Relaxed structures from a DFT study of these cases:
- Mo(CO)6 adsorbed on bare amorphous HfO2
- the reaction Mo(CO)6 → MoC6O6* (in which its C bonds to the surface's O) on bare amorphous HfO2
- the reaction Mo(CO)6 → Mo(CO)5* + CO on bare amorphous HfO2

They can include metastable forms and reference structures, such as a clean host or a free molecule. Learned potentials proposed many of the starting structures, and made any amorphous part.

A slab (C6H6Hf28MoO65), relaxed in r2SCAN+rVV10 with the first 49 atoms held:
106
Lattice="11.0452 0 0 -0.3012 10.8186 0 0 0 32.5" pbc="T T F"
H 3.936 6.808 6
O 4.146 7.474 6.655
H 0.503 1.544 7.021
H 2.618 3.776 7.006
O 1.034 0.885 7.479
O 1.971 3.436 7.627
H 6.892 8.544 7.691
O 1.544 9.102 7.87
O 9.528 8.735 8.066
Hf 3.057 7.979 8.209
H 4.377 10.627 8.22
O 2.018 6.307 8.3
O 4.565 9.685 8.312
O 6.901 8.256 8.61
Hf -0.088 9.996 8.558
O 10.165 4.413 8.75
Hf 2.333 1.742 8.914
O 4.261 1.958 8.916
Hf 1.026 4.792 8.981
H 6.879 6.044 8.958
O 9.872 0.572 9.287
O 6.962 5.309 9.578
O 7.57 2.533 9.751
Hf 8.725 8.243 9.782
O 1.72 0.124 9.932
Hf 5.617 9.168 10.042
O 1.548 3.061 10.13
Hf 8.717 4.309 10.109
O 3.958 7.954 10.117
Hf 5.618 2.347 10.356
O 9.403 6.454 10.39
O 10.53 9.066 10.431
O 5.564 0.263 10.567
Hf 8.797 1.012 10.78
O 7.66 9.826 10.836
O 0.983 5.385 10.872
O 5.046 4.194 10.951
O 6.887 7.56 10.973
O 9.74 2.813 11.216
Hf 6.206 5.764 11.69
O 1.466 8.172 11.661
Hf 0.732 10.249 11.7
Hf -0.152 6.857 11.828
Hf 0.517 3.438 11.92
O 7.726 4.499 11.956
O 4.279 2.08 12.061
O 6.846 1.814 12.203
Hf 3.387 7.977 12.179
O 5.192 9.052 12.168
O 9.927 0.191 12.303
O 4.157 6.151 12.287
O 0.977 1.486 12.38
O 10.316 5.04 12.622
O 2.805 10.206 12.565
Hf 5.115 0.302 12.659
Hf 3.934 3.996 12.691
Hf 7.384 8.723 12.746
O 9.425 8.083 12.845
O 1.979 4.094 13.186
O 6.78 6.893 13.416
Hf 7.406 3.136 13.65
O 5.739 4.456 13.591
O 6.658 10.435 13.585
O 0.461 9.914 13.725
O 0.503 6.813 13.924
Hf 10.742 1.056 14.035
O 3.064 8.144 14.24
O -0.052 3.096 14.283
O 8.702 1.666 14.409
O 3.846 2.897 14.386
O 4.443 0.252 14.585
Hf 10.412 5.087 14.609
O 8.401 4.698 14.685
Hf 10.243 8.557 14.803
Hf 2.265 10.081 14.76
O 7.942 8.654 14.951
O 1.598 1.21 15.115
Hf 2.053 3.226 15.129
O 3.455 5.404 15.06
Hf 7.593 6.526 15.201
O 6.26 2.658 15.342
Hf 7.658 10.765 15.267
Hf 2.021 6.786 15.357
O 9.697 10.455 15.42
O 9.603 6.758 15.645
Hf 5.011 4.324 15.659
O 1.007 4.954 15.828
O 1.021 8.59 15.812
Hf 4.91 1.264 16.275
O 6.232 5.778 16.329
O 6.617 0.291 16.599
O 3.061 10.474 16.698
O 3.87 3.062 16.769
O 2.705 6.994 17.425
C 3.215 10.588 18.038
O 4.346 0.698 18.292
C 2.552 7.808 18.287
O 10.385 9.434 18.288
C 0.401 9.415 18.723
Mo 2.275 9.259 19.522
C 4.178 9.038 20.294
C 2.272 0.265 20.546
O 5.238 8.891 20.688
O 2.111 1.284 21.02
C 1.53 8.073 21.012
O 1.125 7.387 21.834

A slab (C6H6Hf28MoO65), relaxed in r2SCAN+rVV10 with the first 49 atoms held:
106
Lattice="11.0452 0 0 -0.3012 10.8186 0 0 0 32.5" pbc="T T F"
H 3.936 6.808 6
O 4.146 7.474 6.655
H 0.503 1.544 7.021
H 2.618 3.776 7.006
O 1.034 0.885 7.479
O 1.971 3.436 7.627
H 6.892 8.544 7.691
O 1.544 9.102 7.87
O 9.528 8.735 8.066
Hf 3.057 7.979 8.209
H 4.377 10.627 8.22
O 2.018 6.307 8.3
O 4.565 9.685 8.312
O 6.901 8.256 8.61
Hf -0.088 9.996 8.558
O 10.165 4.413 8.75
Hf 2.333 1.742 8.914
O 4.261 1.958 8.916
Hf 1.026 4.792 8.981
H 6.879 6.044 8.958
O 9.872 0.572 9.287
O 6.962 5.309 9.578
O 7.57 2.533 9.751
Hf 8.725 8.243 9.782
O 1.72 0.124 9.932
Hf 5.617 9.168 10.042
O 1.548 3.061 10.13
Hf 8.717 4.309 10.109
O 3.958 7.954 10.117
Hf 5.618 2.347 10.356
O 9.403 6.454 10.39
O 10.53 9.066 10.431
O 5.564 0.263 10.567
Hf 8.797 1.012 10.78
O 7.66 9.826 10.836
O 0.983 5.385 10.872
O 5.046 4.194 10.951
O 6.887 7.56 10.973
O 9.74 2.813 11.216
Hf 6.206 5.764 11.69
O 1.466 8.172 11.661
Hf 0.732 10.249 11.7
Hf -0.152 6.857 11.828
Hf 0.517 3.438 11.92
O 7.726 4.499 11.956
O 4.279 2.08 12.061
O 6.846 1.814 12.203
Hf 3.387 7.977 12.179
O 5.192 9.052 12.168
O 9.958 0.188 12.289
O 4.154 6.132 12.335
O 1.003 1.502 12.383
O 2.829 10.184 12.507
Hf 5.102 0.284 12.635
O 10.291 5.05 12.6
Hf 3.976 3.959 12.721
O 9.428 8.089 12.83
Hf 7.378 8.722 12.751
O 2.004 4.171 13.167
O 6.764 6.887 13.43
Hf 7.415 3.098 13.643
O 5.727 4.418 13.632
O 6.657 10.451 13.567
O 0.48 9.927 13.769
O 0.492 6.814 13.909
Hf 10.761 1.045 14.033
O -0.069 3.135 14.19
O 3.054 8.12 14.27
O 8.761 1.676 14.397
O 4.441 0.293 14.524
O 3.767 2.921 14.524
Hf 10.315 5.127 14.584
O 8.334 4.711 14.722
Hf 10.23 8.578 14.786
O 7.925 8.689 14.896
Hf 2.321 10.172 14.903
Hf 1.91 3.341 15.04
O 1.549 1.277 15.134
O 6.285 2.443 15.2
Hf 7.524 6.547 15.241
Hf 1.976 6.809 15.331
Hf 7.639 10.797 15.25
O 9.668 10.456 15.444
O 3.329 5.228 15.459
O 9.542 6.785 15.613
Hf 5.045 4.134 15.754
O 0.85 4.981 15.846
O 0.965 8.495 15.896
Hf 4.915 1.035 16.347
O 6.177 5.707 16.344
O 6.639 0.087 16.694
O 3.115 10.559 16.682
O 4.459 2.834 17.12
O 3.07 7.327 17.35
O 7.524 7.939 17.602
C 3.817 7.648 18.169
C 6.649 8.035 18.339
O 5.006 0.397 19.158
C 4.84 10.096 19.34
Mo 5.101 8.082 19.655
C 5.392 6.052 19.908
O 5.567 4.933 20.024
C 3.515 8.061 20.984
C 6.412 8.476 21.216
O 2.635 8.04 21.706
O 7.134 8.685 22.071

A slab (C6H6Hf28MoO65), relaxed in r2SCAN+rVV10 with the first 49 atoms held:
106
Lattice="11.0452 0 0 -0.3012 10.8186 0 0 0 32.5" pbc="T T F"
H 3.936 6.808 6
O 4.146 7.474 6.655
H 0.503 1.544 7.021
H 2.618 3.776 7.006
O 1.034 0.885 7.479
O 1.971 3.436 7.627
H 6.892 8.544 7.691
O 1.544 9.102 7.87
O 9.528 8.735 8.066
Hf 3.057 7.979 8.209
H 4.377 10.627 8.22
O 2.018 6.307 8.3
O 4.565 9.685 8.312
O 6.901 8.256 8.61
Hf -0.088 9.996 8.558
O 10.165 4.413 8.75
Hf 2.333 1.742 8.914
O 4.261 1.958 8.916
Hf 1.026 4.792 8.981
H 6.879 6.044 8.958
O 9.872 0.572 9.287
O 6.962 5.309 9.578
O 7.57 2.533 9.751
Hf 8.725 8.243 9.782
O 1.72 0.124 9.932
Hf 5.617 9.168 10.042
O 1.548 3.061 10.13
Hf 8.717 4.309 10.109
O 3.958 7.954 10.117
Hf 5.618 2.347 10.356
O 9.403 6.454 10.39
O 10.53 9.066 10.431
O 5.564 0.263 10.567
Hf 8.797 1.012 10.78
O 7.66 9.826 10.836
O 0.983 5.385 10.872
O 5.046 4.194 10.951
O 6.887 7.56 10.973
O 9.74 2.813 11.216
Hf 6.206 5.764 11.69
O 1.466 8.172 11.661
Hf 0.732 10.249 11.7
Hf -0.152 6.857 11.828
Hf 0.517 3.438 11.92
O 7.726 4.499 11.956
O 4.279 2.08 12.061
O 6.846 1.814 12.203
Hf 3.387 7.977 12.179
O 5.192 9.052 12.168
O 9.958 0.188 12.289
O 4.154 6.132 12.335
O 1.003 1.502 12.384
O 2.829 10.184 12.506
Hf 5.101 0.284 12.635
O 10.291 5.05 12.6
Hf 3.976 3.959 12.721
O 9.428 8.089 12.831
Hf 7.377 8.723 12.751
O 2.004 4.171 13.167
O 6.764 6.887 13.431
Hf 7.415 3.098 13.642
O 5.727 4.417 13.632
O 6.656 10.451 13.567
O 0.48 9.927 13.769
O 0.492 6.814 13.909
Hf 10.761 1.045 14.033
O -0.068 3.135 14.19
O 3.055 8.12 14.27
O 8.761 1.676 14.396
O 4.44 0.292 14.524
O 3.767 2.921 14.523
Hf 10.315 5.127 14.584
O 8.334 4.712 14.722
Hf 10.229 8.579 14.786
O 7.925 8.69 14.895
Hf 2.32 10.17 14.904
Hf 1.91 3.34 15.04
O 1.549 1.277 15.135
O 6.285 2.442 15.2
Hf 7.524 6.546 15.241
Hf 7.639 10.798 15.25
Hf 1.975 6.808 15.331
O 9.667 10.456 15.444
O 3.329 5.228 15.459
O 9.542 6.785 15.613
Hf 5.044 4.133 15.753
O 0.85 4.981 15.846
O 0.966 8.496 15.896
Hf 4.915 1.033 16.348
O 6.177 5.706 16.344
O 6.639 0.086 16.694
O 3.115 10.557 16.683
O 4.458 2.833 17.119
O 3.068 7.326 17.353
O 7.519 7.937 17.598
C 3.815 7.649 18.17
C 6.646 8.034 18.337
O 5.007 0.4 19.151
C 4.841 10.1 19.335
Mo 5.1 8.086 19.655
C 5.387 6.056 19.915
O 5.558 4.938 20.036
C 3.513 8.07 20.983
C 6.411 8.481 21.216
O 2.631 8.054 21.703
O 7.131 8.692 22.071

A slab (C6H6Hf28MoO65), relaxed in r2SCAN+rVV10 with the first 49 atoms held:
106
Lattice="11.0452 0 0 -0.3012 10.8186 0 0 0 32.5" pbc="T T F"
H 3.936 6.808 6
O 4.146 7.474 6.655
H 0.503 1.544 7.021
H 2.618 3.776 7.006
O 1.034 0.885 7.479
O 1.971 3.436 7.627
H 6.892 8.544 7.691
O 1.544 9.102 7.87
O 9.528 8.735 8.066
Hf 3.057 7.979 8.209
H 4.377 10.627 8.22
O 2.018 6.307 8.3
O 4.565 9.685 8.312
O 6.901 8.256 8.61
Hf -0.088 9.996 8.558
O 10.165 4.413 8.75
Hf 2.333 1.742 8.914
O 4.261 1.958 8.916
Hf 1.026 4.792 8.981
H 6.879 6.044 8.958
O 9.872 0.572 9.287
O 6.962 5.309 9.578
O 7.57 2.533 9.751
Hf 8.725 8.243 9.782
O 1.72 0.124 9.932
Hf 5.617 9.168 10.042
O 1.548 3.061 10.13
Hf 8.717 4.309 10.109
O 3.958 7.954 10.117
Hf 5.618 2.347 10.356
O 9.403 6.454 10.39
O 10.53 9.066 10.431
O 5.564 0.263 10.567
Hf 8.797 1.012 10.78
O 7.66 9.826 10.836
O 0.983 5.385 10.872
O 5.046 4.194 10.951
O 6.887 7.56 10.973
O 9.74 2.813 11.216
Hf 6.206 5.764 11.69
O 1.466 8.172 11.661
Hf 0.732 10.249 11.7
Hf -0.152 6.857 11.828
Hf 0.517 3.438 11.92
O 7.726 4.499 11.956
O 4.279 2.08 12.061
O 6.846 1.814 12.203
Hf 3.387 7.977 12.179
O 5.192 9.052 12.168
O 9.948 0.176 12.283
O 4.147 6.136 12.338
O 0.989 1.489 12.361
O 2.833 10.2 12.516
Hf 5.145 0.302 12.626
O 10.313 5.063 12.615
Hf 3.988 3.959 12.74
Hf 7.347 8.719 12.748
O 9.398 8.082 12.803
O 2.012 4.146 13.174
O 6.746 6.885 13.427
Hf 7.43 3.104 13.647
O 5.744 4.418 13.631
O 6.66 10.449 13.581
O 0.468 9.88 13.758
Hf 10.734 1.029 14.016
O 0.472 6.862 13.971
O -0.078 3.117 14.168
O 3.003 8.151 14.279
O 8.745 1.662 14.399
O 4.473 0.346 14.495
O 3.777 2.928 14.547
Hf 10.356 5.139 14.6
O 8.371 4.707 14.696
Hf 10.125 8.567 14.723
Hf 2.367 10.217 14.794
O 7.927 8.671 14.879
O 1.554 1.242 15.045
Hf 1.9 3.257 15.03
O 6.303 2.47 15.211
Hf 7.535 6.511 15.229
Hf 7.628 10.792 15.281
O 3.457 5.297 15.396
Hf 2.096 6.696 15.365
O 9.652 10.448 15.407
O 9.546 6.786 15.629
Hf 5.096 4.116 15.79
O 0.919 4.923 15.809
O 0.892 8.664 15.97
Hf 4.9 1.03 16.354
O 6.252 5.669 16.362
O 3.084 10.58 16.608
O 6.619 0.117 16.695
O 4.448 2.825 17.125
O 2.016 7.395 17.315
C 1.151 8.353 17.302
O 0.261 1.393 17.677
O 8.392 8.644 17.79
C 0.376 0.327 18.099
C 9.427 8.875 18.256
Mo 0.21 9.316 18.981
C 2.145 9.793 19.556
O 3.22 10.063 19.824
C 0.323 7.498 19.943
O 0.377 6.488 20.473
C 10.451 10.14 20.674
O 10.004 10.589 21.626

A slab (C6H6Hf28MoO65), relaxed in r2SCAN+rVV10 with the first 49 atoms held:
106
Lattice="11.0452 0 0 -0.3012 10.8186 0 0 0 32.5" pbc="T T F"
H 3.936 6.808 6
O 4.146 7.474 6.655
H 0.503 1.544 7.021
H 2.618 3.776 7.006
O 1.034 0.885 7.479
O 1.971 3.436 7.627
H 6.892 8.544 7.691
O 1.544 9.102 7.87
O 9.528 8.735 8.066
Hf 3.057 7.979 8.209
H 4.377 10.627 8.22
O 2.018 6.307 8.3
O 4.565 9.685 8.312
O 6.901 8.256 8.61
Hf -0.088 9.996 8.558
O 10.165 4.413 8.75
Hf 2.333 1.742 8.914
O 4.261 1.958 8.916
Hf 1.026 4.792 8.981
H 6.879 6.044 8.958
O 9.872 0.572 9.287
O 6.962 5.309 9.578
O 7.57 2.533 9.751
Hf 8.725 8.243 9.782
O 1.72 0.124 9.932
Hf 5.617 9.168 10.042
O 1.548 3.061 10.13
Hf 8.717 4.309 10.109
O 3.958 7.954 10.117
Hf 5.618 2.347 10.356
O 9.403 6.454 10.39
O 10.53 9.066 10.431
O 5.564 0.263 10.567
Hf 8.797 1.012 10.78
O 7.66 9.826 10.836
O 0.983 5.385 10.872
O 5.046 4.194 10.951
O 6.887 7.56 10.973
O 9.74 2.813 11.216
Hf 6.206 5.764 11.69
O 1.466 8.172 11.661
Hf 0.732 10.249 11.7
Hf -0.152 6.857 11.828
Hf 0.517 3.438 11.92
O 7.726 4.499 11.956
O 4.279 2.08 12.061
O 6.846 1.814 12.203
Hf 3.387 7.977 12.179
O 5.192 9.052 12.168
O 9.946 0.179 12.288
O 4.147 6.124 12.338
O 0.984 1.5 12.369
O 2.828 10.188 12.486
Hf 5.099 0.277 12.631
O 10.298 5.051 12.6
Hf 3.983 3.949 12.741
Hf 7.378 8.726 12.748
O 9.419 8.082 12.848
O 2.014 4.145 13.183
O 6.753 6.896 13.414
Hf 7.43 3.093 13.634
O 5.732 4.429 13.641
O 6.665 10.445 13.571
O 0.477 9.92 13.764
O 0.495 6.827 13.91
Hf 10.748 1.037 14.021
O -0.076 3.133 14.207
O 3.066 8.128 14.271
O 8.756 1.664 14.399
O 4.451 0.264 14.515
O 3.771 2.914 14.599
Hf 10.327 5.133 14.583
O 8.348 4.706 14.708
Hf 10.24 8.579 14.795
O 7.914 8.673 14.94
Hf 2.318 10.194 14.928
O 1.539 1.258 15.082
Hf 1.892 3.314 15.077
O 6.29 2.458 15.168
Hf 7.539 6.538 15.204
Hf 1.988 6.82 15.328
Hf 7.634 10.787 15.263
O 9.668 10.452 15.445
O 3.357 5.253 15.508
O 9.547 6.785 15.628
Hf 5.082 4.181 15.768
O 0.856 5.012 15.832
O 0.988 8.512 15.898
Hf 4.936 1.096 16.307
O 6.221 5.749 16.359
O 6.627 0.132 16.691
O 3.082 10.701 16.688
O 4.637 2.889 17.191
O 1.778 2.923 17.475
O 2.664 7.009 17.626
C 2.103 3.56 18.38
C 2.652 6.237 18.488
O 5.702 4.267 19.736
C 4.58 4.437 19.753
Mo 2.535 4.816 19.898
C 0.531 5.219 20.073
O 10.463 5.448 20.154
C 2.358 3.256 21.268
C 2.924 6.199 21.398
O 2.25 2.391 21.998
O 3.122 6.978 22.204

A slab (C6H6Hf28MoO65), relaxed in r2SCAN+rVV10 with the first 49 atoms held:
106
Lattice="11.0452 0 0 -0.3012 10.8186 0 0 0 32.5" pbc="T T F"
H 3.936 6.808 6
O 4.146 7.474 6.655
H 0.503 1.544 7.021
H 2.618 3.776 7.006
O 1.034 0.885 7.479
O 1.971 3.436 7.627
H 6.892 8.544 7.691
O 1.544 9.102 7.87
O 9.528 8.735 8.066
Hf 3.057 7.979 8.209
H 4.377 10.627 8.22
O 2.018 6.307 8.3
O 4.565 9.685 8.312
O 6.901 8.256 8.61
Hf -0.088 9.996 8.558
O 10.165 4.413 8.75
Hf 2.333 1.742 8.914
O 4.261 1.958 8.916
Hf 1.026 4.792 8.981
H 6.879 6.044 8.958
O 9.872 0.572 9.287
O 6.962 5.309 9.578
O 7.57 2.533 9.751
Hf 8.725 8.243 9.782
O 1.72 0.124 9.932
Hf 5.617 9.168 10.042
O 1.548 3.061 10.13
Hf 8.717 4.309 10.109
O 3.958 7.954 10.117
Hf 5.618 2.347 10.356
O 9.403 6.454 10.39
O 10.53 9.066 10.431
O 5.564 0.263 10.567
Hf 8.797 1.012 10.78
O 7.66 9.826 10.836
O 0.983 5.385 10.872
O 5.046 4.194 10.951
O 6.887 7.56 10.973
O 9.74 2.813 11.216
Hf 6.206 5.764 11.69
O 1.466 8.172 11.661
Hf 0.732 10.249 11.7
Hf -0.152 6.857 11.828
Hf 0.517 3.438 11.92
O 7.726 4.499 11.956
O 4.279 2.08 12.061
O 6.846 1.814 12.203
Hf 3.387 7.977 12.179
O 5.192 9.052 12.168
O 9.954 0.184 12.289
O 4.147 6.13 12.336
O 0.997 1.5 12.383
O 2.826 10.192 12.503
Hf 5.113 0.284 12.633
O 10.296 5.051 12.596
Hf 3.98 3.96 12.728
O 9.425 8.084 12.842
Hf 7.379 8.721 12.756
O 2.005 4.169 13.18
O 6.753 6.894 13.424
Hf 7.412 3.094 13.648
O 5.728 4.429 13.638
O 6.659 10.439 13.587
O 0.477 9.917 13.774
O 0.49 6.815 13.911
Hf 10.748 1.038 14.032
O -0.077 3.129 14.186
O 3.023 8.135 14.25
O 8.751 1.661 14.406
O 4.436 0.309 14.51
O 3.762 2.946 14.548
Hf 10.321 5.12 14.579
O 8.348 4.702 14.684
Hf 10.226 8.571 14.798
O 7.948 8.675 14.931
Hf 2.326 10.185 14.883
Hf 1.898 3.323 15.049
O 1.54 1.277 15.124
O 6.271 2.451 15.189
Hf 7.525 6.52 15.222
Hf 1.973 6.809 15.322
Hf 7.642 10.781 15.276
O 3.378 5.303 15.517
O 9.678 10.453 15.451
O 9.535 6.769 15.62
Hf 5.056 4.149 15.785
O 0.865 4.977 15.826
O 0.977 8.471 15.916
O 5.245 8.179 16.125
Hf 4.923 1.06 16.33
O 6.302 5.606 16.394
O 6.638 0.13 16.704
O 3.107 10.596 16.666
C 4.534 7.951 16.998
O 4.479 2.839 17.139
O 2.25 4.767 18.535
C 2.744 5.796 18.546
C 1.859 8.697 18.626
O 0.905 9.306 18.719
Mo 3.645 7.634 18.818
C 5.394 6.663 19.261
C 4.456 9.47 19.25
O 4.865 10.509 19.48
O 6.364 6.145 19.561
C 3.183 7.434 20.805
O 2.985 7.328 21.923

A slab (C5H6Hf28MoO64), relaxed in r2SCAN+rVV10 with the first 49 atoms held:
104
Lattice="11.0452 0 0 -0.3012 10.8186 0 0 0 32.5" pbc="T T F"
H 3.936 6.808 6
O 4.146 7.474 6.655
H 0.503 1.544 7.021
H 2.618 3.776 7.006
O 1.034 0.885 7.479
O 1.971 3.436 7.627
H 6.892 8.544 7.691
O 1.544 9.102 7.87
O 9.528 8.735 8.066
Hf 3.057 7.979 8.209
H 4.377 10.627 8.22
O 2.018 6.307 8.3
O 4.565 9.685 8.312
O 6.901 8.256 8.61
Hf -0.088 9.996 8.558
O 10.165 4.413 8.75
Hf 2.333 1.742 8.914
O 4.261 1.958 8.916
Hf 1.026 4.792 8.981
H 6.879 6.044 8.958
O 9.872 0.572 9.287
O 6.962 5.309 9.578
O 7.57 2.533 9.751
Hf 8.725 8.243 9.782
O 1.72 0.124 9.932
Hf 5.617 9.168 10.042
O 1.548 3.061 10.13
Hf 8.717 4.309 10.109
O 3.958 7.954 10.117
Hf 5.618 2.347 10.356
O 9.403 6.454 10.39
O 10.53 9.066 10.431
O 5.564 0.263 10.567
Hf 8.797 1.012 10.78
O 7.66 9.826 10.836
O 0.983 5.385 10.872
O 5.046 4.194 10.951
O 6.887 7.56 10.973
O 9.74 2.813 11.216
Hf 6.206 5.764 11.69
O 1.466 8.172 11.661
Hf 0.732 10.249 11.7
Hf -0.152 6.857 11.828
Hf 0.517 3.438 11.92
O 7.726 4.499 11.956
O 4.279 2.08 12.061
O 6.846 1.814 12.203
Hf 3.387 7.977 12.179
O 5.192 9.052 12.168
O 9.938 0.178 12.282
O 4.145 6.126 12.334
O 0.976 1.497 12.355
O 2.815 10.192 12.538
Hf 5.16 0.297 12.635
O 10.308 5.051 12.607
Hf 7.387 8.717 12.748
Hf 3.978 3.948 12.754
O 9.419 8.074 12.84
O 2.009 4.119 13.208
O 6.759 6.894 13.416
Hf 7.432 3.112 13.64
O 6.686 10.443 13.572
O 5.73 4.432 13.651
O 0.463 9.911 13.728
O 0.515 6.827 13.929
Hf 10.739 1.044 14.007
O -0.075 3.126 14.234
O 3.056 8.119 14.262
O 8.747 1.667 14.393
O 4.466 0.295 14.494
O 3.767 2.948 14.629
Hf 10.359 5.138 14.593
O 8.372 4.707 14.695
Hf 10.242 8.573 14.792
Hf 2.315 10.17 14.768
O 7.928 8.672 14.938
O 1.549 1.23 15.036
Hf 1.884 3.284 15.127
O 6.285 2.464 15.168
Hf 7.563 6.534 15.205
Hf 7.658 10.78 15.268
Hf 2.006 6.833 15.402
O 9.685 10.461 15.414
O 3.405 5.342 15.542
O 9.568 6.783 15.632
Hf 5.074 4.223 15.806
O 0.894 5.009 15.842
O 0.983 8.573 15.85
Hf 4.988 1.142 16.275
O 6.269 5.746 16.368
O 3.103 10.647 16.592
O 6.642 0.148 16.684
O 4.634 2.885 17.18
O 1.705 2.565 17.489
O 2.792 7.608 17.615
C 1.982 1.597 18.08
C 2.636 8.612 18.194
O 10.245 9.65 18.205
C 0.297 9.987 18.241
Mo 2.213 10.545 18.609
C 4.31 0.248 19.508
O 5.203 0.516 20.168
C 1.576 10.467 20.497
O 1.22 10.426 21.587

A slab (C5H6Hf28MoO64), relaxed in r2SCAN+rVV10 with the first 49 atoms held:
104
Lattice="11.0452 0 0 -0.3012 10.8186 0 0 0 32.5" pbc="T T F"
H 3.936 6.808 6
O 4.146 7.474 6.655
H 0.503 1.544 7.021
H 2.618 3.776 7.006
O 1.034 0.885 7.479
O 1.971 3.436 7.627
H 6.892 8.544 7.691
O 1.544 9.102 7.87
O 9.528 8.735 8.066
Hf 3.057 7.979 8.209
H 4.377 10.627 8.22
O 2.018 6.307 8.3
O 4.565 9.685 8.312
O 6.901 8.256 8.61
Hf -0.088 9.996 8.558
O 10.165 4.413 8.75
Hf 2.333 1.742 8.914
O 4.261 1.958 8.916
Hf 1.026 4.792 8.981
H 6.879 6.044 8.958
O 9.872 0.572 9.287
O 6.962 5.309 9.578
O 7.57 2.533 9.751
Hf 8.725 8.243 9.782
O 1.72 0.124 9.932
Hf 5.617 9.168 10.042
O 1.548 3.061 10.13
Hf 8.717 4.309 10.109
O 3.958 7.954 10.117
Hf 5.618 2.347 10.356
O 9.403 6.454 10.39
O 10.53 9.066 10.431
O 5.564 0.263 10.567
Hf 8.797 1.012 10.78
O 7.66 9.826 10.836
O 0.983 5.385 10.872
O 5.046 4.194 10.951
O 6.887 7.56 10.973
O 9.74 2.813 11.216
Hf 6.206 5.764 11.69
O 1.466 8.172 11.661
Hf 0.732 10.249 11.7
Hf -0.152 6.857 11.828
Hf 0.517 3.438 11.92
O 7.726 4.499 11.956
O 4.279 2.08 12.061
O 6.846 1.814 12.203
Hf 3.387 7.977 12.179
O 5.192 9.052 12.168
O 9.948 0.186 12.285
O 4.155 6.133 12.325
O 0.994 1.497 12.375
O 2.817 10.186 12.533
Hf 5.13 0.289 12.638
O 10.304 5.056 12.607
Hf 3.992 3.959 12.737
O 9.425 8.087 12.847
Hf 7.385 8.722 12.751
O 2.018 4.135 13.161
O 6.766 6.893 13.415
Hf 7.433 3.108 13.639
O 5.744 4.435 13.632
O 6.675 10.444 13.579
O 0.474 9.929 13.747
O 0.5 6.82 13.933
Hf 10.745 1.044 14.025
O -0.07 3.13 14.182
O 3.063 8.119 14.273
O 8.747 1.662 14.406
O 4.452 0.262 14.513
O 3.791 2.899 14.554
Hf 10.351 5.132 14.594
O 8.369 4.705 14.7
Hf 10.25 8.571 14.802
Hf 2.303 10.148 14.836
O 7.919 8.667 14.946
Hf 1.918 3.307 15.029
O 1.538 1.265 15.114
O 6.285 2.502 15.197
Hf 7.554 6.532 15.208
Hf 7.65 10.775 15.276
O 3.383 5.27 15.353
Hf 2.014 6.795 15.38
O 9.681 10.45 15.431
O 9.565 6.781 15.637
Hf 5.063 4.2 15.767
O 0.899 4.956 15.835
O 1.006 8.575 15.85
Hf 4.94 1.133 16.276
O 6.228 5.743 16.343
O 6.627 0.18 16.676
O 3.094 10.659 16.661
O 4.469 2.89 17.123
O 2.663 7.051 17.514
C 2.752 8.11 18.05
O 10.693 9.916 18.49
C 0.789 9.961 18.546
Mo 2.831 9.909 18.752
C 4.844 9.664 19.116
O 5.915 9.408 19.424
C 3.09 1.085 19.497
O 2.999 2.096 20.006
C 2.555 9.255 20.601
O 2.388 8.861 21.668

A slab (C6H6Hf28MoO65), relaxed in r2SCAN+rVV10 with the first 49 atoms held:
106
Lattice="11.0452 0 0 -0.3012 10.8186 0 0 0 32.5" pbc="T T F"
H 3.936 6.808 6
O 4.146 7.474 6.655
H 0.503 1.544 7.021
H 2.618 3.776 7.005
O 1.034 0.885 7.479
O 1.971 3.436 7.627
H 6.892 8.544 7.691
O 1.544 9.102 7.87
O 9.528 8.735 8.066
Hf 3.057 7.979 8.209
H 4.377 10.627 8.22
O 2.018 6.307 8.3
O 4.565 9.685 8.312
O 6.901 8.256 8.61
Hf -0.088 9.996 8.558
O 10.165 4.413 8.75
Hf 2.333 1.742 8.914
O 4.261 1.958 8.916
Hf 1.026 4.792 8.981
H 6.879 6.044 8.958
O 9.872 0.572 9.287
O 6.962 5.309 9.578
O 7.57 2.533 9.751
Hf 8.725 8.243 9.782
O 1.72 0.124 9.932
Hf 5.617 9.168 10.042
O 1.548 3.061 10.13
Hf 8.717 4.309 10.109
O 3.958 7.954 10.117
Hf 5.618 2.347 10.356
O 9.403 6.454 10.39
O 10.53 9.066 10.431
O 5.564 0.263 10.567
Hf 8.797 1.012 10.78
O 7.66 9.826 10.836
O 0.983 5.385 10.872
O 5.046 4.194 10.951
O 6.887 7.56 10.973
O 9.74 2.813 11.216
Hf 6.206 5.764 11.69
O 1.466 8.172 11.661
Hf 0.732 10.249 11.7
Hf -0.152 6.857 11.828
Hf 0.517 3.438 11.92
O 7.726 4.499 11.956
O 4.279 2.08 12.061
O 6.846 1.814 12.203
Hf 3.387 7.977 12.179
O 5.192 9.052 12.168
O 9.958 0.184 12.281
O 4.153 6.143 12.31
O 1.003 1.493 12.375
O 10.307 5.049 12.61
O 2.816 10.199 12.58
Hf 5.124 0.301 12.68
Hf 3.975 3.975 12.72
Hf 7.384 8.721 12.747
O 9.428 8.084 12.845
O 2.004 4.133 13.158
O 6.771 6.896 13.417
Hf 7.431 3.119 13.638
O 5.749 4.442 13.601
O 6.671 10.441 13.579
O 0.475 9.917 13.727
O 0.501 6.816 13.929
Hf 10.757 1.048 14.02
O -0.052 3.117 14.2
O 3.068 8.123 14.254
O 8.754 1.668 14.384
O 3.805 2.914 14.49
O 4.457 0.249 14.607
Hf 10.374 5.12 14.597
O 8.385 4.708 14.692
Hf 10.252 8.559 14.804
Hf 2.278 10.095 14.77
O 7.944 8.665 14.942
Hf 1.954 3.278 15.033
O 1.574 1.234 15.114
O 6.3 2.558 15.246
O 3.42 5.323 15.239
Hf 7.577 6.539 15.206
Hf 7.687 10.775 15.256
Hf 2.025 6.781 15.374
O 9.712 10.457 15.41
O 9.59 6.771 15.645
Hf 5.068 4.253 15.717
O 0.94 4.944 15.825
O 1.027 8.589 15.814
O 6.243 5.77 16.337
Hf 5.002 1.189 16.367
O 6.721 0.248 16.664
O 3.046 10.494 16.717
O 4.338 2.98 17.019
O 2.619 6.978 17.462
C 3.21 10.513 18.068
O 10.276 9.366 18.188
C 2.438 7.789 18.323
O 4.44 0.5 18.364
C 0.285 9.391 18.645
Mo 2.121 9.259 19.522
C 2.096 0.32 20.426
C 3.96 9.018 20.441
O 1.928 1.375 20.816
O 4.974 8.846 20.931
C 1.27 8.134 21.002
O 0.813 7.478 21.821
